First-principles data

Compound  Symmetry  Method  Result  experimental value
monoclinic As2O3 (arsenic trioxide)  No. 7  r2SCAN+D4  crystal density 4.56 g/cc  As2O3 (arsenolite, Fd-3m): density 3.86 g/cm³ (298 K)
tetragonal Pb2AgSbTe4  No. 123  r2SCAN  volume per atom 31.6 A^3/atom  -
rhombohedral Ti2LaRbO6  No. 160  the learned potential PET-MAD, at its own relaxed structure and not DFT's  volume V after geometry optimisation with a machine-learned force field 12.32 A^3/atom; MLFF-predicted E_form after MLFF relaxation -3.263 eV/atom; ΔE_MLIP vs. competing phases (all phases MLIP-relaxed) 64 meV/atom  -
orthorhombic Na2W4O13 (sodium tetratungstate)  No. 42  r2SCAN+U  crystal density 6.90 g/cc; formation energy ΔEcp relative to the most competing phases 51 meV/atom  -
orthorhombic PbCdBa  No. 62  PBE  formation energy -0.49 eV/atom  -
tetragonal PbCa3Se4  No. 123  vdW-DF-cx  volume per atom 26.5 A^3/atom  -
Li2MnCl4  Imma  r2SCAN  maximum local moment m_max 4.43 Bohr magnetons; net magnetization 0.00 T; energetic preference for ferromagnetism over the lowest-lying alternative ordering -3 meV per magnetic atom  -
monoclinic TiMn4S8  No. 12  PBEsol  net magnetic moment μ 0.00 Bohr magnetons per atom  -
tetragonal WCuBa2O6  No. 139  r2SCAN  maximum local moment m_max 0.68 Bohr magnetons; net magnetization 0.00 T; energetic preference for ferromagnetism over the lowest-lying alternative ordering -33 meV per magnetic atom  -
manganese nickel nitride antiperovskite  -  r2SCAN  maximum local moment m_max 3.08 Bohr magnetons; net magnetization 0.00 T; Fermi-level spin polarization magnitude 0.0 %; energetic preference for ferromagnetism over the lowest-lying alternative ordering -42 meV per magnetic atom  -
orthorhombic Tl3Mg3Gd2  No. 65  LDA  formation energy -0.34 eV/atom  -
orthorhombic SnPbS2  No. 31  r2SCAN+rVV10  formation energy -0.58 eV/atom  -
orthorhombic SnHfSe2S  No. 31  HSE06+D3  theoretical VBM–CBM gap 1.13 eV  -
tetragonal MnHg2Cs2S4  No. 82  PBE  crystal density 4.17 g/cc; formation energy ΔEcp relative to the most competing phases 80 meV/atom; crystal binding energy relative to isolated atoms 2.63 eV/atom  -
orthorhombic BiSrO2I  No. 63  HSE06 with spin-orbit coupling  theoretical VBM–CBM gap 3.70 eV  -
orthorhombic OsO2F  No. 20  r2SCAN  volume per atom 11.3 A^3/atom  -
hexagonal NbGd2B6  No. 191  PBE  modulus of elasticity in shear 178 GPa; E 409 GPa  -
orthorhombic LaTlSe2  No. 59  HSEsol  theoretical VBM–CBM gap 1.52 eV  -
monoclinic VCrCl4  No. 15  r2SCAN+U  volume per atom 23.2 A^3/atom  -
monoclinic LaSr2I7  No. 11  r2SCAN+rVV10  crystal density 4.42 g/cc; formation energy ΔEcp relative to the most competing phases 66 meV/atom; crystal binding energy relative to isolated atoms 3.64 eV/atom  -
trigonal Be2MgP2  No. 164  AFQMC on cohesion (with the RPA's size correction)  auxiliary-field QMC cohesive energy E_coh 3.75 eV/atom; relative correlation contribution to the cohesive energy 38 %  -
CsCuMoSe4  I-4  r2SCAN+rVV10  crystal density 5.07 g/cc; formation energy ΔEcp relative to the most competing phases 4 meV/atom; crystal binding energy relative to isolated atoms 3.85 eV/atom  -
orthorhombic PbPoS3  No. 62  HSE06  theoretical smallest direct band-gap energy Eg,dir 1.39 eV  -
monoclinic FePS  No. 14  r2SCAN  volume per atom 13.2 A^3/atom  -